We ran DD-PBE0 on HSE06 geometries on phosphorus substituting for nitrogen neighboring iron substituting for gallium in GaN (charge 0, spin 5/2, about C3v symmetry, nucleus: Ga with 3 N at 1.93 to 1.94 Å and 1 P at 2.22 Å, 3.69 Å from the atom with the most spin, mean of 3 alike) (remark: the isotropic part lacks core polarization) and found that its A_iso(⁶⁹Ga) is 5.26 MHz and its dipolar hyperfine coupling T(⁶⁹Ga) (A∥ = A_iso + 2T) is 1.45 MHz.
We ran r2SCAN+rVV10 on the reaction HF(g) → F(surface) + 1/2 H2(g) on F adsorbed on clean Rh(111), coverage 8.0 nm⁻² (0.75 nm² cell) (remark: this method missed its lab check; r2SCAN+rVV10's magnetism here may be an artefact) and found that its avg. reaction energy, zero to current coverage is 0.09 eV.